Relaxed structures from a DFT study of the reaction ZrCp(NMe2)3 → Zr(C5H5)(NMe2)2* + NMe2* (dissociative adsorption) on bare β-Si3N4(0001)

They can include metastable forms, forms that only their symmetry keeps from distorting, and reference structures, such as a clean host or a free molecule. Many lattices were held, and may come from another functional. Learned potentials proposed many of the starting structures, and made any amorphous part.

A slab (11 C, 41 H, 63 N, 45 Si and 1 Zr atoms), relaxed in r2SCAN+rVV10 with the first 60 atoms held:
161
Lattice="13.1581 0 0 -6.5791 11.3953 0 0 0 25" pbc="T T F"
H 10.907 0.976 6
H 6.859 1.361 6
H 1.971 1.461 6
H 4.328 4.775 6
H 0.28 5.159 6
H 8.55 5.26 6
H -2.251 8.573 6
H 6.859 8.958 6
H 1.971 9.058 6
H 4.546 1.866 6.36
H -0.657 2.727 6.36
H 9.268 3.005 6.359
H -2.033 5.664 6.36
H 5.922 6.525 6.36
H 2.69 6.803 6.359
H 4.546 9.463 6.36
H -0.657 10.323 6.36
H -3.89 10.602 6.359
N 8.772 0 7.197
Si 10.487 0.212 7.197
Si 7.731 1.378 7.197
Si 1.52 2.207 7.197
N -0.203 2.392 7.197
N 4.609 2.426 7.197
N 8.752 2.779 7.197
N 2.193 3.798 7.197
Si 3.908 4.011 7.197
Si 1.152 5.177 7.197
Si 8.099 6.006 7.197
N -1.97 6.225 7.197
N 6.376 6.19 7.197
N 2.173 6.577 7.197
N -4.386 7.597 7.197
Si -2.672 7.809 7.197
Si 7.731 8.975 7.197
Si 1.52 9.804 7.197
N -0.203 9.989 7.197
N 4.609 10.023 7.197
N -4.406 10.375 7.197
N 4.386 0 8.649
N 10.985 1.02 8.649
N 1.97 1.372 8.649
N 6.782 1.406 8.649
Si 5.059 1.591 8.649
Si -1.152 2.42 8.649
Si 9.251 3.586 8.649
N -2.193 3.798 8.649
N 4.406 4.818 8.649
N 0.203 5.205 8.649
N 8.549 5.171 8.649
Si -1.52 5.39 8.649
Si 5.427 6.218 8.649
Si 2.672 7.384 8.649
N 4.386 7.597 8.649
N -2.173 8.617 8.649
N 1.97 8.969 8.649
N 6.782 9.003 8.649
Si 5.059 9.188 8.649
Si -1.152 10.017 8.649
Si -3.908 11.183 8.649
N 8.772 0 10.132
Si 10.502 0.185 10.062
Si 7.748 1.407 10.062
Si 1.494 2.208 10.065
N -0.229 2.35 10.114
N 4.656 2.424 10.113
N 8.749 2.808 10.107
N 2.192 3.798 10.106
Si 3.918 3.988 10.064
Si 1.165 5.199 10.065
Si 8.078 6.003 10.114
N -1.927 6.219 10.105
N 6.348 6.158 10.106
N 2.149 6.62 10.113
N -4.387 7.596 10.144
Si -2.661 7.793 10.11
Si 7.738 8.993 10.113
Si 1.488 9.805 10.062
N -0.226 9.973 10.107
N 4.636 10.012 10.106
N -4.422 10.414 10.105
N 10.908 1.031 11.533
N 6.81 1.333 11.531
N 2.044 1.449 11.529
N 4.299 4.843 11.528
N 0.234 5.101 11.529
N 2.015 9.029 11.533
N 4.387 0.015 11.603
Si 5.076 1.59 11.631
Si -1.162 2.406 11.632
Si 9.263 3.611 11.611
N -2.18 3.79 11.601
N 8.6 5.206 11.578
Si -1.512 5.393 11.62
Si 5.426 6.21 11.623
Si 2.663 7.4 11.632
N 4.371 7.59 11.599
N -2.233 8.647 11.57
N 6.786 8.942 11.576
Si 5.072 9.164 11.609
Si -1.178 10.016 11.611
Si -3.915 11.185 11.621
Si 7.953 1.446 12.76
Si 1.34 2.35 12.769
Si 3.875 3.784 12.77
Si 1.367 5.261 12.77
Si 1.341 9.961 12.762
Si 3.85 11.378 12.758
N 8.798 2.777 13.016
Si 7.965 5.983 12.988
N 6.342 6.1 12.99
N -1.875 6.248 12.984
Si -2.589 7.71 12.974
Si 7.776 9.101 12.984
N -0.235 10.022 13.024
N 4.582 9.981 13.014
N -4.462 10.442 12.989
N -0.241 2.348 13.052
N 4.67 2.417 13.051
N 2.154 6.632 13.052
N 8.77 7.596 13.234
N 2.194 3.798 13.254
N 2.188 11.393 13.265
H -2.266 10.422 14.214
H 5.102 8.417 14.416
H 9.798 3.919 14.516
H 7.081 3.748 14.597
N 8.341 5.449 14.744
N -2.311 8.326 14.716
N 7.114 9.043 14.737
H 6.093 10.891 14.713
H -2.68 5.497 14.795
H -0.202 8.322 14.801
H 6.159 7.135 14.934
C -2.493 9.765 15.05
C 9.653 4.839 15.093
H -0.955 6.752 15.094
C 5.94 8.198 15.084
H -5.362 11.005 15.16
C 7.248 4.59 15.271
H 6.318 5.151 15.344
C -1.04 7.819 15.288
H -3.542 9.987 15.312
C 6.893 10.408 15.275
Zr -4.374 7.615 15.417
H -1.86 10.018 15.902
H 5.639 8.412 16.111
H 9.673 4.602 16.16
H 7.535 4.2 16.251
H 6.596 10.337 16.325
H -1.011 8.021 16.362
H -2.435 6.306 17.579
C -3.322 6.922 17.632
H -2.497 8.985 17.65
H 8.182 5.429 17.691
C 8.5 6.459 17.675
C 7.648 7.583 17.722
C -3.354 8.331 17.657
C -4.704 8.744 17.698
H -5.049 9.767 17.727
H 6.571 7.551 17.774

A slab (11 C, 41 H, 63 N, 45 Si and 1 Zr atoms), relaxed in r2SCAN+rVV10 with the first 60 atoms held:
161
Lattice="13.1581 0 0 -6.5791 11.3953 0 0 0 25" pbc="T T F"
H 10.907 0.976 6
H 6.859 1.361 6
H 1.971 1.461 6
H 4.328 4.775 6
H 0.28 5.159 6
H 8.55 5.26 6
H -2.251 8.573 6
H 6.859 8.958 6
H 1.971 9.058 6
H 4.546 1.866 6.36
H -0.657 2.727 6.36
H 9.268 3.005 6.359
H -2.033 5.664 6.36
H 5.922 6.525 6.36
H 2.69 6.803 6.359
H 4.546 9.463 6.36
H -0.657 10.323 6.36
H -3.89 10.602 6.359
N 8.772 0 7.197
Si 10.487 0.212 7.197
Si 7.731 1.378 7.197
Si 1.52 2.207 7.197
N -0.203 2.392 7.197
N 4.609 2.426 7.197
N 8.752 2.779 7.197
N 2.193 3.798 7.197
Si 3.908 4.011 7.197
Si 1.152 5.177 7.197
Si 8.099 6.006 7.197
N -1.97 6.225 7.197
N 6.376 6.19 7.197
N 2.173 6.577 7.197
N -4.386 7.597 7.197
Si -2.672 7.809 7.197
Si 7.731 8.975 7.197
Si 1.52 9.804 7.197
N -0.203 9.989 7.197
N 4.609 10.023 7.197
N -4.406 10.375 7.197
N 4.386 0 8.649
N 10.985 1.02 8.649
N 1.97 1.372 8.649
N 6.782 1.406 8.649
Si 5.059 1.591 8.649
Si -1.152 2.42 8.649
Si 9.251 3.586 8.649
N -2.193 3.798 8.649
N 4.406 4.818 8.649
N 0.203 5.205 8.649
N 8.549 5.171 8.649
Si -1.52 5.39 8.649
Si 5.427 6.218 8.649
Si 2.672 7.384 8.649
N 4.386 7.597 8.649
N -2.173 8.617 8.649
N 1.97 8.969 8.649
N 6.782 9.003 8.649
Si 5.059 9.188 8.649
Si -1.152 10.017 8.649
Si -3.908 11.183 8.649
N 8.766 0.018 10.147
Si 10.495 0.202 10.062
Si 7.742 1.43 10.075
Si 1.498 2.177 10.088
N -0.222 2.357 10.117
N 4.643 2.409 10.121
N 8.75 2.825 10.114
Si 3.934 3.991 10.079
Si 1.164 5.18 10.069
Si 8.08 5.991 10.142
N -1.924 6.226 10.106
N 6.353 6.156 10.095
N 2.156 6.597 10.104
Si -2.662 7.792 10.102
Si 7.743 8.989 10.077
Si 1.499 9.817 10.052
N -0.216 9.987 10.085
N 4.608 10.023 10.08
N -4.415 10.408 10.131
N 2.203 3.774 10.15
N 8.768 7.597 10.153
N 10.93 1.048 11.519
N 6.793 1.358 11.543
N 0.235 5.11 11.535
N -2.238 8.668 11.533
N 2.049 9.019 11.491
N 6.741 8.989 11.479
N 2.002 1.374 11.586
Si 5.06 1.581 11.641
Si -1.167 2.436 11.633
Si 9.271 3.639 11.63
N -2.169 3.826 11.606
N 4.355 4.839 11.552
N 8.59 5.223 11.618
Si -1.511 5.433 11.644
Si 5.462 6.246 11.622
Si 2.67 7.39 11.61
N 4.367 7.589 11.564
Si 5.017 9.176 11.57
Si -1.148 10.002 11.574
Si -3.914 11.112 11.683
N -2.201 11.385 11.66
Si 1.422 9.955 12.734
Si 10.421 0.028 12.755
Si 7.942 1.455 12.781
Si 1.329 2.382 12.774
Si 3.866 3.79 12.779
Si 1.357 5.289 12.778
N 6.421 6.341 12.949
Si 7.65 8.871 12.885
N -0.151 10.02 12.928
N 8.878 2.725 12.994
N -1.837 6.319 13.003
N 2.164 6.65 13.046
Si -2.58 7.772 12.969
N 4.513 9.987 12.965
N -0.25 2.36 13.061
N 4.604 2.388 13.06
Si 8.013 5.963 13.13
N -4.425 10.212 13.084
N 8.773 0.008 13.281
N 2.186 3.821 13.257
N -4.338 7.608 13.356
H -2.102 10.813 13.838
H 6.524 11.193 14.016
H 4.923 8.177 14.371
N -2.09 8.746 14.506
N 6.815 9.117 14.485
N 8.258 5.115 14.616
H 6.225 4.638 14.723
H -0.086 8.12 14.666
C -1.939 10.19 14.707
H -2.816 5.321 14.771
C 6.617 10.518 14.863
H 7.312 3.262 15.029
C 5.786 8.198 15.035
H 9.744 3.696 15.095
H 6.182 7.19 15.104
Zr -4.182 9.213 15.145
C 7.171 4.345 15.18
C 9.524 4.763 15.231
C -1.019 8.005 15.224
H -0.987 10.434 15.171
H -1.26 6.946 15.253
H -5.661 10.926 15.445
H -2.67 10.579 15.506
H 5.762 10.609 15.534
H 5.468 8.559 16.015
H -0.897 8.402 16.233
H 7.109 4.515 16.269
H 9.482 4.962 16.315
H 7.743 6.743 16.672
H -2.768 6.918 16.854
C 8.293 7.619 16.989
C -3.461 7.714 17.075
C 7.754 8.882 17.341
H 6.709 9.14 17.394
C -3.13 9.033 17.461
H -2.137 9.427 17.621
C -4.335 9.758 17.623
H -4.42 10.796 17.92

A slab (11 C, 41 H, 63 N, 45 Si and 1 Zr atoms), relaxed in r2SCAN+rVV10 with the first 60 atoms held:
161
Lattice="13.1581 0 0 -6.5791 11.3953 0 0 0 25" pbc="T T F"
H 10.907 0.976 6
H 6.859 1.361 6
H 1.971 1.461 6
H 4.328 4.775 6
H 0.28 5.159 6
H 8.55 5.26 6
H -2.251 8.573 6
H 6.859 8.958 6
H 1.971 9.058 6
H 4.546 1.866 6.36
H -0.657 2.727 6.36
H 9.269 3.005 6.359
H -2.033 5.664 6.36
H 5.922 6.525 6.36
H 2.689 6.803 6.359
H 4.546 9.463 6.36
H -0.657 10.323 6.36
H -3.89 10.602 6.359
N 8.772 0 7.197
Si 10.487 0.212 7.197
Si 7.731 1.379 7.197
Si 1.52 2.207 7.197
N -0.203 2.392 7.197
N 4.609 2.426 7.197
N 8.752 2.779 7.197
N 2.193 3.798 7.197
Si 3.908 4.011 7.197
Si 1.152 5.177 7.197
Si 8.099 6.006 7.197
N -1.97 6.225 7.197
N 6.376 6.191 7.197
N 2.173 6.577 7.197
N -4.386 7.597 7.197
Si -2.672 7.809 7.197
Si 7.731 8.975 7.197
Si 1.52 9.804 7.197
N -0.203 9.989 7.197
N 4.609 10.023 7.197
N -4.406 10.375 7.197
N 4.386 0 8.649
N 10.985 1.02 8.649
N 1.97 1.372 8.649
N 6.783 1.406 8.649
Si 5.059 1.591 8.649
Si -1.152 2.42 8.649
Si 9.251 3.586 8.649
N -2.193 3.799 8.649
N 4.406 4.818 8.649
N 0.203 5.205 8.649
N 8.549 5.171 8.649
Si -1.52 5.389 8.649
Si 5.427 6.218 8.649
Si 2.672 7.384 8.649
N 4.386 7.597 8.649
N -2.173 8.617 8.649
N 1.97 8.969 8.649
N 6.782 9.003 8.649
Si 5.059 9.188 8.649
Si -1.152 10.017 8.649
Si -3.908 11.183 8.649
N 8.772 0.001 10.143
Si 10.499 0.197 10.114
Si 7.738 1.397 10.114
Si 1.487 2.207 10.062
N -0.228 2.374 10.107
N 4.637 2.415 10.106
N 8.736 2.818 10.106
N 2.193 3.797 10.132
Si 3.923 3.983 10.062
Si 1.168 5.203 10.062
Si 8.074 6.007 10.064
N -1.921 6.223 10.113
N 6.351 6.151 10.113
N 2.171 6.604 10.106
N -4.386 7.597 10.107
Si -2.66 7.786 10.064
Si 7.745 8.997 10.064
Si 1.501 9.803 10.108
N -0.229 9.955 10.104
N 4.652 10.018 10.105
N -4.428 10.418 10.113
N 2.018 1.432 11.532
N 4.328 4.833 11.53
N 0.232 5.134 11.532
N 8.623 5.25 11.528
N -2.279 8.641 11.528
N 6.814 8.901 11.529
N 10.929 1.046 11.579
N 6.787 1.34 11.577
Si 5.075 1.567 11.61
Si -1.18 2.419 11.611
Si 9.242 3.59 11.623
N -2.193 3.814 11.601
Si -1.503 5.387 11.632
Si 5.418 6.205 11.63
Si 2.685 7.406 11.609
N 4.399 7.589 11.603
N 2.027 9.003 11.566
Si 5.067 9.194 11.622
Si -1.153 10.008 11.618
Si -3.914 11.198 11.631
N -2.207 11.389 11.601
Si 1.351 2.37 12.758
Si 3.855 3.788 12.759
Si 1.377 5.252 12.76
Si 7.918 6.148 12.77
Si -2.706 7.581 12.768
Si -5.213 9.06 12.77
Si 10.573 0.11 12.99
Si 7.774 1.5 12.989
N -0.225 2.434 13.015
N 4.587 2.391 13.012
N 8.681 2.852 12.988
N 2.219 6.585 13.021
Si 1.393 9.779 12.968
N -0.23 9.892 12.981
N 4.7 10.039 12.992
N 6.337 6.145 13.051
N -1.911 6.214 13.051
N -4.423 10.43 13.052
N 2.193 11.393 13.233
N 2.193 3.803 13.266
N -4.386 7.596 13.254
H 3.598 8.173 14.187
H 5.054 1.013 14.527
H 11.436 2.729 14.501
H 6.303 3.385 14.626
N 10.843 0.708 14.748
N 7.122 1.432 14.745
N 1.786 9.219 14.704
H -0.54 10.984 14.74
H -0.205 0.674 14.752
H 9.731 2.537 14.806
H 0.682 7.419 14.752
C 3.122 8.652 15.036
C 5.916 0.624 15.08
C 10.716 2.151 15.09
H -0.256 8.867 15.122
H 5.621 10.53 15.176
C 12.128 0.214 15.3
C 6.948 2.805 15.289
C 0.703 8.377 15.273
H 7.906 3.317 15.356
H 3.825 9.443 15.353
Zr 2.19 11.353 15.416
H 3.014 7.938 15.854
H 5.715 0.691 16.152
H 10.936 2.289 16.151
H 6.477 2.749 16.273
H 0.889 8.209 16.336
H 12.202 0.499 16.353
H 0.091 10.242 17.538
H 2.485 9.032 17.633
C 2.31 10.096 17.648
C 1.052 10.733 17.611
C 7.852 0.733 17.67
C 9.244 0.956 17.736
H 7.092 1.497 17.685
C 3.31 11.093 17.711
H 9.721 1.921 17.802
H 4.374 10.915 17.755

A slab (11 C, 41 H, 63 N, 45 Si and 1 Zr atoms), relaxed in r2SCAN+rVV10 with the first 60 atoms held:
161
Lattice="13.1581 0 0 -6.5791 11.3953 0 0 0 25" pbc="T T F"
H 10.907 0.976 6
H 6.859 1.361 6
H 1.971 1.461 6
H 4.328 4.775 6
H 0.28 5.159 6
H 8.55 5.26 6
H -2.251 8.573 6
H 6.859 8.958 6
H 1.971 9.058 6
H 4.546 1.866 6.36
H -0.657 2.727 6.36
H 9.268 3.005 6.359
H -2.033 5.664 6.36
H 5.922 6.525 6.36
H 2.69 6.803 6.359
H 4.546 9.463 6.36
H -0.657 10.323 6.36
H -3.89 10.602 6.359
N 8.772 0 7.197
Si 10.487 0.212 7.197
Si 7.731 1.378 7.197
Si 1.52 2.207 7.197
N -0.203 2.392 7.197
N 4.609 2.426 7.197
N 8.752 2.779 7.197
N 2.193 3.798 7.197
Si 3.908 4.011 7.197
Si 1.152 5.177 7.197
Si 8.099 6.006 7.197
N -1.97 6.225 7.197
N 6.376 6.19 7.197
N 2.173 6.577 7.197
N -4.386 7.597 7.197
Si -2.672 7.809 7.197
Si 7.731 8.975 7.197
Si 1.52 9.804 7.197
N -0.203 9.989 7.197
N 4.609 10.023 7.197
N -4.406 10.375 7.197
N 4.386 0 8.649
N 10.985 1.02 8.649
N 1.97 1.372 8.649
N 6.782 1.406 8.649
Si 5.059 1.591 8.649
Si -1.152 2.42 8.649
Si 9.251 3.586 8.649
N -2.193 3.798 8.649
N 4.406 4.818 8.649
N 0.203 5.205 8.649
N 8.549 5.171 8.649
Si -1.52 5.39 8.649
Si 5.427 6.218 8.649
Si 2.672 7.384 8.649
N 4.386 7.597 8.649
N -2.173 8.617 8.649
N 1.97 8.969 8.649
N 6.782 9.003 8.649
Si 5.059 9.188 8.649
Si -1.152 10.017 8.649
Si -3.908 11.183 8.649
N 8.772 0 10.132
Si 10.502 0.185 10.063
Si 7.747 1.406 10.062
Si 1.495 2.209 10.064
N -0.228 2.352 10.113
N 4.658 2.424 10.114
N 8.75 2.807 10.106
N 2.193 3.799 10.106
Si 3.919 3.988 10.064
Si 1.165 5.199 10.065
Si 8.08 6.004 10.112
N -1.927 6.219 10.106
N 6.35 6.157 10.104
N 2.151 6.619 10.113
N -4.385 7.597 10.144
Si -2.658 7.794 10.114
Si 7.739 8.993 10.11
Si 1.487 9.805 10.062
N -0.227 9.972 10.107
N 4.635 10.011 10.107
N -4.422 10.415 10.105
N 10.912 1.029 11.533
N 6.813 1.337 11.534
N 2.044 1.452 11.529
N 4.302 4.842 11.529
N 0.234 5.104 11.53
N 2.022 9.029 11.53
N 4.387 0.015 11.602
Si 5.077 1.589 11.633
Si -1.161 2.406 11.631
Si 9.266 3.609 11.608
N -2.179 3.79 11.598
N 8.601 5.204 11.573
Si -1.513 5.395 11.625
Si 5.429 6.208 11.62
Si 2.666 7.4 11.631
N 4.374 7.589 11.603
N -2.23 8.644 11.578
N 6.785 8.936 11.569
Si 5.073 9.166 11.61
Si -1.179 10.016 11.611
Si -3.915 11.188 11.621
Si 7.963 1.446 12.758
Si 1.339 2.352 12.769
Si 3.873 3.782 12.769
Si 1.366 5.263 12.769
Si 1.356 9.964 12.759
Si 3.863 11.376 12.762
N 8.807 2.779 13.017
Si 7.969 5.982 12.979
N 6.347 6.104 12.987
N -1.881 6.241 12.993
Si -2.586 7.708 12.989
Si 7.772 9.094 12.974
N -0.221 10.029 13.013
N 4.594 9.978 13.024
N -4.48 10.446 12.984
N -0.242 2.351 13.052
N 4.664 2.413 13.053
N 2.155 6.634 13.052
N 8.772 7.595 13.232
N 8.779 -0.001 13.266
N 2.193 3.8 13.254
H 5.273 7.989 14.19
H 9.989 4.107 14.374
H -0.211 8.129 14.629
H -1.661 10.318 14.551
H 7.278 3.612 14.703
N 8.348 5.433 14.731
N -2.317 8.309 14.744
N 7.095 9.017 14.712
H -3.388 10.162 14.737
H 6.081 10.869 14.78
C 5.933 8.144 15.038
C 9.675 4.869 15.09
H 6.311 5.024 15.136
H -2.701 5.638 15.052
C -2.432 9.755 15.088
H -5.352 10.961 15.141
C 7.282 4.549 15.263
H -1.02 6.709 15.288
H 6.261 7.133 15.337
C -1.027 7.797 15.274
C 6.906 10.37 15.292
Zr 8.746 7.587 15.414
H 5.375 8.586 15.865
H 9.612 4.425 16.086
H -2.288 9.887 16.164
H 7.483 4.333 16.315
H -0.859 8.195 16.278
H 6.672 10.285 16.356
C 7.597 8.085 17.646
H 6.591 8.472 17.631
C -4.376 8.848 17.626
H -4.315 9.926 17.569
H 7.26 5.889 17.718
C -3.795 6.637 17.722
C 7.952 6.717 17.691
C -3.284 7.951 17.676
H -2.24 8.222 17.696
H -3.205 5.735 17.773

A slab (11 C, 41 H, 63 N, 45 Si and 1 Zr atoms), relaxed in r2SCAN+rVV10 with the first 60 atoms held:
161
Lattice="13.1581 0 0 -6.5791 11.3953 0 0 0 25" pbc="T T F"
H 10.907 0.976 6
H 6.859 1.361 6
H 1.971 1.461 6
H 4.328 4.775 6
H 0.28 5.159 6
H 8.55 5.26 6
H -2.251 8.573 6
H 6.859 8.958 6
H 1.971 9.058 6
H 4.546 1.866 6.36
H -0.657 2.727 6.36
H 9.269 3.005 6.359
H -2.033 5.664 6.36
H 5.922 6.525 6.36
H 2.689 6.803 6.359
H 4.546 9.463 6.36
H -0.657 10.323 6.36
H -3.89 10.602 6.359
N 8.772 0 7.197
Si 10.487 0.212 7.197
Si 7.731 1.379 7.197
Si 1.52 2.207 7.197
N -0.203 2.392 7.197
N 4.609 2.426 7.197
N 8.752 2.779 7.197
N 2.193 3.798 7.197
Si 3.908 4.011 7.197
Si 1.152 5.177 7.197
Si 8.099 6.006 7.197
N -1.97 6.225 7.197
N 6.376 6.191 7.197
N 2.173 6.577 7.197
N -4.386 7.597 7.197
Si -2.672 7.809 7.197
Si 7.731 8.975 7.197
Si 1.52 9.804 7.197
N -0.203 9.989 7.197
N 4.609 10.023 7.197
N -4.406 10.375 7.197
N 4.386 0 8.649
N 10.985 1.02 8.649
N 1.97 1.372 8.649
N 6.783 1.406 8.649
Si 5.059 1.591 8.649
Si -1.152 2.42 8.649
Si 9.251 3.586 8.649
N -2.193 3.799 8.649
N 4.406 4.818 8.649
N 0.203 5.205 8.649
N 8.549 5.171 8.649
Si -1.52 5.389 8.649
Si 5.427 6.218 8.649
Si 2.672 7.384 8.649
N 4.386 7.597 8.649
N -2.173 8.617 8.649
N 1.97 8.969 8.649
N 6.782 9.003 8.649
Si 5.059 9.188 8.649
Si -1.152 10.017 8.649
Si -3.908 11.183 8.649
N 8.79 0.007 10.115
Si 10.508 0.216 10.131
Si 7.745 1.397 10.067
Si 1.493 2.208 10.071
N -0.23 2.381 10.11
N 4.65 2.406 10.103
N 8.751 2.82 10.112
N 2.207 3.802 10.138
Si 3.956 3.973 10.133
Si 1.166 5.17 10.064
Si 8.078 6.012 10.068
N -1.919 6.208 10.126
N 6.351 6.19 10.105
N 2.179 6.582 10.079
N -4.386 7.6 10.126
Si -2.645 7.782 10.073
Si 7.76 9.013 10.058
Si 1.49 9.82 10.105
N -0.225 9.949 10.1
N 4.639 10.014 10.099
N -4.423 10.419 10.107
N 6.799 1.304 11.504
N 2.026 1.428 11.52
Si 2.617 7.428 11.497
N -2.253 8.631 11.527
N 6.819 8.98 11.538
N -2.196 11.367 11.534
N 11.014 0.936 11.636
Si 5.064 1.554 11.625
Si 9.248 3.602 11.642
N -2.182 3.797 11.611
N 4.418 4.781 11.616
N 0.295 5.239 11.577
N 8.566 5.243 11.56
Si 5.425 6.162 11.597
N 1.975 9.003 11.574
Si 5.099 9.217 11.552
Si -1.147 10.015 11.632
Si -3.89 11.221 11.621
Si -1.152 2.387 11.66
Si -1.472 5.376 11.66
N 4.38 7.605 11.666
Si 7.954 1.409 12.736
Si 1.431 2.409 12.764
Si 1.502 5.217 12.772
Si 7.93 6.224 12.778
Si -2.657 7.598 12.789
Si -5.165 9.089 12.772
N 4.635 2.307 13.014
N -0.149 2.516 13
N 8.696 2.816 13.004
N 6.337 6.39 13.014
N 2.368 6.607 13.004
Si 1.358 9.849 13.026
N 4.524 9.844 13.031
N -0.265 9.916 13.023
N -4.387 10.454 13.046
Si 10.545 0.101 13.132
Si 4.119 3.838 13.124
N -1.918 6.202 13.064
N 2.291 3.811 13.242
N 2.191 11.389 13.18
N -4.345 7.631 13.256
Zr 3.912 8.004 13.93
H 0.397 7.547 14.23
H 6.402 11.136 14.421
N 11.119 0.719 14.608
N 1.954 8.981 14.552
H 6.881 4.175 14.673
H 4.707 5.715 14.708
C 4.643 4.621 14.789
H 6.69 8.87 14.985
C 12.426 0.359 15.127
H 9.481 1.953 15.096
C 0.881 8.067 15.05
C 5.96 4.073 15.231
H -0.131 1.258 15.309
H 11.058 2.704 15.324
C 10.504 1.759 15.412
H 3.13 10.529 15.478
H 0.123 8.666 15.562
N 4.936 7.949 15.673
C 2.239 9.932 15.675
H 1.3 7.342 15.757
H 6.952 7.321 15.828
C 6.346 8.238 15.816
H 1.388 10.606 15.819
C 3.707 4.149 15.854
H 2.645 4.361 15.872
H 5.745 11.206 16.078
C 5.782 3.332 16.348
H 10.505 1.453 16.469
H 2.387 9.35 16.589
C 4.386 3.38 16.736
H 3.347 6.977 16.665
H 6.541 8.804 16.737
C 4.391 7.271 16.835
H 6.552 2.77 16.865
H 4.945 6.351 17.066
H 3.959 2.872 17.593
H 4.41 7.929 17.715

A slab (11 C, 41 H, 63 N, 45 Si and 1 Zr atoms), relaxed in r2SCAN+rVV10 with the first 60 atoms held:
161
Lattice="13.1581 0 0 -6.5791 11.3953 0 0 0 25" pbc="T T F"
H 10.907 0.976 6
H 6.859 1.361 6
H 1.971 1.461 6
H 4.328 4.775 6
H 0.28 5.159 6
H 8.55 5.26 6
H -2.251 8.573 6
H 6.859 8.958 6
H 1.971 9.058 6
H 4.546 1.866 6.36
H -0.657 2.727 6.36
H 9.269 3.005 6.359
H -2.033 5.664 6.36
H 5.922 6.525 6.36
H 2.689 6.803 6.359
H 4.546 9.463 6.36
H -0.657 10.323 6.36
H -3.89 10.602 6.359
N 8.772 0 7.197
Si 10.487 0.212 7.197
Si 7.731 1.379 7.197
Si 1.52 2.207 7.197
N -0.203 2.392 7.197
N 4.609 2.426 7.197
N 8.752 2.779 7.197
N 2.193 3.798 7.197
Si 3.908 4.011 7.197
Si 1.152 5.177 7.197
Si 8.099 6.006 7.197
N -1.97 6.225 7.197
N 6.376 6.191 7.197
N 2.173 6.577 7.197
N -4.386 7.597 7.197
Si -2.672 7.809 7.197
Si 7.731 8.975 7.197
Si 1.52 9.804 7.197
N -0.203 9.989 7.197
N 4.609 10.023 7.197
N -4.406 10.375 7.197
N 4.386 0 8.649
N 10.985 1.02 8.649
N 1.97 1.372 8.649
N 6.783 1.406 8.649
Si 5.059 1.591 8.649
Si -1.152 2.42 8.649
Si 9.251 3.586 8.649
N -2.193 3.799 8.649
N 4.406 4.818 8.649
N 0.203 5.205 8.649
N 8.549 5.171 8.649
Si -1.52 5.389 8.649
Si 5.427 6.218 8.649
Si 2.672 7.384 8.649
N 4.386 7.597 8.649
N -2.173 8.617 8.649
N 1.97 8.969 8.649
N 6.782 9.003 8.649
Si 5.059 9.188 8.649
Si -1.152 10.017 8.649
Si -3.908 11.183 8.649
N 8.79 0.008 10.115
Si 10.508 0.216 10.131
Si 7.745 1.398 10.067
Si 1.493 2.207 10.072
N -0.23 2.382 10.11
N 4.65 2.406 10.102
N 8.751 2.82 10.112
N 2.207 3.802 10.138
Si 3.956 3.972 10.133
Si 1.167 5.17 10.064
Si 8.077 6.012 10.069
N -1.919 6.208 10.126
N 6.351 6.191 10.105
N 2.179 6.582 10.078
N -4.386 7.6 10.126
Si -2.645 7.781 10.073
Si 7.76 9.013 10.057
Si 1.49 9.82 10.104
N -0.225 9.949 10.1
N 4.639 10.015 10.099
N -4.423 10.419 10.106
N 6.799 1.303 11.505
N 2.025 1.428 11.52
Si 2.617 7.429 11.496
N -2.254 8.631 11.527
N 6.819 8.981 11.537
N -2.196 11.365 11.531
N 11.015 0.936 11.637
Si 5.064 1.551 11.623
Si 9.248 3.602 11.642
N -2.182 3.797 11.612
N 4.42 4.779 11.617
N 0.295 5.238 11.577
N 8.564 5.243 11.561
Si 5.424 6.162 11.596
N 1.974 9.003 11.573
Si 5.099 9.216 11.552
Si -1.147 10.014 11.631
Si -3.889 11.221 11.62
Si -1.151 2.387 11.661
Si -1.472 5.376 11.66
N 4.38 7.604 11.665
Si 7.954 1.409 12.737
Si 1.433 2.409 12.765
Si 1.503 5.216 12.773
Si 7.926 6.226 12.779
Si -2.659 7.598 12.789
Si -5.166 9.089 12.772
N 4.63 2.301 13.012
N -0.148 2.518 13
N 8.697 2.814 13.004
N 6.334 6.394 13.015
N 2.369 6.606 13.003
Si 1.359 9.848 13.025
N 4.526 9.842 13.032
N -0.264 9.916 13.022
N -4.382 10.452 13.045
Si 10.547 0.1 13.133
Si 4.122 3.833 13.124
N -1.917 6.203 13.063
N 2.293 3.811 13.245
N 2.192 11.389 13.181
N -4.347 7.631 13.256
Zr 3.913 7.999 13.93
H 0.393 7.546 14.221
H 6.408 11.139 14.413
N 1.954 8.975 14.549
N 11.123 0.718 14.607
H 6.902 4.209 14.637
H 4.687 5.7 14.727
C 4.656 4.603 14.79
C 0.877 8.064 15.043
H 6.705 8.834 15.048
C 12.43 0.357 15.124
H 9.482 1.947 15.1
C 5.992 4.081 15.206
H -0.13 1.257 15.312
H 11.056 2.706 15.316
C 10.508 1.759 15.41
H 3.133 10.519 15.476
H 0.118 8.665 15.551
N 4.921 7.931 15.681
C 2.243 9.92 15.673
H 1.291 7.337 15.751
H 1.391 10.593 15.824
C 3.746 4.089 15.858
H 2.68 4.274 15.892
H 6.921 7.27 15.877
C 6.331 8.197 15.861
H 5.754 11.197 16.071
C 5.848 3.32 16.315
H 10.518 1.458 16.468
H 3.296 6.967 16.622
H 2.393 9.335 16.584
C 4.456 3.325 16.719
H 6.64 2.771 16.811
C 4.337 7.254 16.824
H 6.512 8.747 16.795
H 4.876 6.328 17.069
H 4.054 2.793 17.574
H 4.334 7.908 17.708
